First-principles data

bare NiSi(010), in the setting Pnma, whose b is the shortest axis, C atom (bonded to H, N and 2 C; one of 2 alike) of intact adsorbed SiH3(NiPr2), coverage 0.89 per nm²; RPBE ΔSCF on r2SCAN+rVV10 geometries (remark: its lab check passed, but had no case like this; the thin slab distorts; the surface is metastable, as it has a lower form); C 1s core-level binding energy relative to EF (calibrated against one experimental peak): 286.19 eV
amorphous Si3N4 with NH2 and NH surface densities of 4.3 and 4.3 nm⁻², respectively, C atom (bonded to 2 H, C and Ga; one of 3 alike) of intact adsorbed GaEt3, at a coverage of 0.86/nm²; HSE06 ΔSCF on r2SCAN+rVV10 geometries (remark: its lab check passed, but had no case like this; one small patch, and a learned potential made the glass; the surface is metastable, as it has a lower form); binding energy Eb of the carbon 1s level with respect to the vacuum level of the surface without adsorbates (calibrated to one measured line): 287.35 eV